First-principles data

Crystal & Space group & System & Theory & Remark & E_f [eV] \\
\hline
Mo₂Ir₅Pt & Amm2 & neutral Ir vacancy (site 2 of 3), 32 atoms per supercell, pure elements as reference & SCAN+rVV10 & doubtful: it includes the strain energy of another functional's geometry & 2.31 \\
TaW₂N₃ & P3m1 & neutral N vacancy (site 4 of 6), 48 atoms per supercell, pure elements as reference & PET-OMat-S (machine-learned potential) & - & 1.65 \\
Ba₂YB₂O₆Cl & P2₁/m & neutral O vacancy (site 2 of 4), 48 atoms per supercell, pure elements as reference & r2SCAN meta-GGA & - & 6.57 \\
Ca₂Pt₄CuGe₃ & P4̄m2 & neutral Ca vacancy, 30 atoms per supercell, pure elements as reference & HSE06 hybrid DFT & doubtful: it includes the strain energy of another functional's geometry & 3.48 \\